DFT results

| compound | space group | method | result |
|---|---|---|---|
| CsLi2TeCl | I4mm | r2SCAN+rVV10 | Li quadrupolar coupling magnitude 0.141 MHz; Li NQR frequency ν_NQR (highest line) 0.070 MHz; Vzz(Te) 5.95 ×10²¹ V/m²; EFG asymmetry parameter η at the Te site 0.00; Vzz(Cl) -3.24 ×10²¹ V/m²; EFG asymmetry parameter η at the Cl site 0.00 |
| MgN2V | P2/c, No. 13 | r2SCAN | second-order elastic constant C11 433 GPa; second-order elastic constant C12 88.5 GPa; second-order elastic constant C13 97.8 GPa; second-order elastic constant C22 393 GPa; second-order elastic constant C23 63.3 GPa; second-order elastic constant C33 422 GPa |